DFT results

| Crystal | Symmetry | Theory | Curie temperature [K] | Mean field temperature [K] | Curie Weiss temperature [K] | Magnon bandwidth [meV] | Spin wave stiffness [meV Å²] | Exchange stiffness [pJ/m] |
|---|---|---|---|---|---|---|---|---|
| Br8V3 | R-3m, No. 166 | r²SCAN | 76 | 111 | 111 | 38 | 81 | 0.78 |